DFT results

Formula, Space group, Case, Functional, Remark, Result
a free-standing (010) film of 10 cation layers cut from β (C2/m) Ga2O3, -, "indexed on a 12.2 × 3.0 × 5.8 Å cell, with 3 HCl taken up on each face per 69 Å² cell", r2SCAN on r2SCAN+rVV10 geometries, not checked against measurements, "surface formation energy (mean of both faces, relative to the crystal and free HCl at 0 K) 0.15 J m⁻²; energy relative to the bulk β (C2/m) phase and free HCl at 0 K 32.9 meV per cation; ΔE_ads per HCl vs. the bare slab (exothermic if negative) -1.978 eV"
HfO₂/SiO₂/Si₀.₇₅Ge₀.₂₅(001) (channel strained to Si), -, O atom (bonded to 2 Si at 1.61 to 1.69 Å with an angle of 157°; 1.7 Å from the defect's centre; 0.1 Å into the amorphous SiO2 from the Si0.75Ge0.25/SiO2 interface at the channel's lower face) at a Si dangling bond (backed by two Ge and one O) (charge -1; at the Si0.75Ge0.25/SiO2 interface at the channel's lower face) in a stack, r2SCAN ΔSCF on HSE06 geometries, atoms' shifts narrowly missed their lab check; one small model of the interface; the alloy is an ordered stand-in, O 1s binding energy shift with respect to the average peak position within the amorphous SiO₂ on top of the channel without the defect -2.16 eV
Mo₂C, Pbcn, "Co diffusion by exchange with a vacancy, replacing molybdenum, paired with a molybdenum vacancy, with a < c < b", r²SCAN, not checked against measurements, "vacancy–solute binding energy, positive for attraction 0.40 eV"
the gas-phase dissociative electron attachment e⁻ + GaH2Br → GaH2 + Br⁻, -, -, PBE0-D3(BJ)//ωB97X-D3(BJ), not checked against measurements, reaction threshold energy from thermochemistry at 0 K 0.69 eV
VAl₃ (101) surface, I4/mmm, "outer planes as cut: Al/V/Al/Al at depths of 0.0/0.9/1.7/2.6 Å, axes: 3.8 × 3.8 × 8.3 Å", RPBE//rev-vdW-DF2, not checked against measurements, work function φ 4.44 eV
wz-ZnO with V_O at the 180° DW on (101̄0), -, "zigzag inversion domain boundary (IDB*), charge state q = 0, one defect per 101 Å² of wall", r2SCAN on r2SCAN+rVV10 geometries, not checked against measurements, E_b to the domain wall (positive if attractive) 0.091 eV; magnitude of ΔE between the domains on either side of the wall 0.000 eV
"amorphous Si₃N₄ film surface with NH₂ and NH site densities of 4.3 and 4.3 nm⁻², respectively", -, "reaction [C5H7O2]* + Ru(EtCp)(dmpd) → dmpd* + [C5H7O2]Ru(EtCp) (Ru(EtCp)(dmpd) = (2,4-dimethylpentadienyl)(ethylcyclopentadienyl)ruthenium) at a full inhibitor layer of acetylacetone (enol) (bound by Hacac + NH2* → C5H7O2* + NH3; 3.4 per nm²), less one molecule per cell,, 1.16 nm² of surface per supercell", optB88-vdW//r2SCAN+rVV10, "not checked against measurements; crowded by its periodic images; from a constrained structure, not a true saddle; its edge-sharing tetrahedra may be unusually reactive; one patch of a glass that a learned potential made; the slab has a lower form", energy barrier with respect to the adsorbed state 7.08 eV
MgO, Fm3̄m, "Mg-site Al, charge state +1, free-carrier scattering neglected, defect concentration 1 × 10²⁰ cm⁻³", PBEsol (partly with r2SCAN force constants) + T-matrix and Boltzmann transport, the same calculation in r2SCAN missed its lab check on dopants that give free carriers; the defect's scattering is probably a little low, κ_lat(200 K) 77.8 W m-1 K-1; κ_lat(400 K) 36.4 W m-1 K-1; κ_lat(600 K) 23.0 W m-1 K-1
[MoO₂(O₂)(OH)]⁻ = [MoO₃(O₂)]²⁻ + H⁺ (aqueous), -, "ligand, in any protonation state: peroxide", ωB97M-V/C-PCM//B3LYP-D4 with no outer waters and a literature proton hydration energy, the same calculation in ωB97M-V/SMD missed its lab check, pK_a at 25 °C 15.0
diamond cubic Si, Fd-3m, "Al on Si's site next to S on Si's site, charge 0, spin 1/2, about Cs symmetry, nucleus: Si with 1 S at 2.30 Å and 3 Si at 2.34 to 2.38 Å, 4.16 Å from the atom with the most spin, mean of 2 alike", HSE, -, Voronoi spin population of the atom 0.041 electrons; l = 0 projected spin population in the atom's PAW sphere 0.001 electrons; integrated p spin density inside the atomic PAW sphere 0.011 electrons; d-orbital spin population in the atom's PAW sphere 0.001 electrons
clean Ru(0001) surface, -, "(3-aminopropyl)triethoxysilane adsorbed, 1.01 nm² of surface per supercell", transition-state theory on rev-vdW-DF2//r2SCAN+rVV10, this method missed its lab check on desorption; crowded by its periodic images, Arrhenius parameter E_a of molecular desorption at 250 °C 2.12 eV; log10 of the rate coefficient for molecular desorption in s⁻¹ at 150 °C -4.7; log10 of the rate coefficient for molecular desorption in s⁻¹ at 250 °C 0.2; log10 of the rate coefficient for molecular desorption in s⁻¹ at 350 °C 3.4; log10 of the rate coefficient for molecular desorption in s⁻¹ at 450 °C 5.8
"SiMe3(OMe) adsorbed on hydroxylated monoclinic HfO2(-111), with 2.3 terminal OH and 2.3 bridging OH per nm²", -, "coverage 0.76 per nm², intact", HSE06-D3//r2SCAN+rVV10, "not checked against measurements; at best metastable, as a reacted form is lower in r2SCAN+rVV10", adsorption energy E_ads (negative = exothermic) -1.41 eV